Calculated properties

Compound; Symmetry; Method; Formation energy [eV per atom]
orthorhombic yttrium orthoferrite; -; HSEsol; -2.85
Ir1 Zr1; No. 221; DFT (PBE); -0.79